Calculated properties

- triclinic Fe13Sn2 in P-1: DFT (r2SCAN) bulk modulus 149 GPa
- hexagonal Pt2Te in P6_3/mmc: r2SCAN+rVV10 bulk modulus 171 GPa
- orthorhombic Y2CoSn6 in Cmmm: DFT (r2SCAN) bulk modulus 70 GPa
- Ti2VO5 in Cmcm: DFT (r2SCAN) bulk modulus 191 GPa
- tetragonal Sr2Cu2ZnO2S2 in I4/mmm: DFT-PBEsol bulk modulus 90 GPa
- Sc2ReSi2 in C2/m: DFT (r2SCAN) bulk modulus 128 GPa
- tetragonal Pb15TiO17 in I4mm: DFT (r2SCAN) bulk modulus 29 GPa
- trigonal Ba2MgSn6 in P-3m1: DFT (r2SCAN) bulk modulus 41 GPa
- pyroxene NaMnGe2O6: r2SCAN+U bulk modulus 93 GPa
- YCrO4F in C2/m: DFT (r2SCAN) bulk modulus 77 GPa
- tetragonal HgSnAs2 in I-42d: r2SCAN+rVV10 bulk modulus 58 GPa
- AgAsS2 in R-3: r2SCAN+rVV10 bulk modulus 38 GPa
- rock-salt RbBr: DFT (r2SCAN) bulk modulus 14 GPa [experimental value: bulk modulus = 13.4 GPa (single crystal, 300 K, derived from single-crystal elastic constants)]
- Al4SnSb2Se in I-42m: r2SCAN+rVV10 bulk modulus 55 GPa
- hexagonal Zr2GeN in P6_3/mmc: DFT (r2SCAN) bulk modulus 166 GPa
- kesterite Cu2MgSnS4: r2SCAN+rVV10 bulk modulus 74 GPa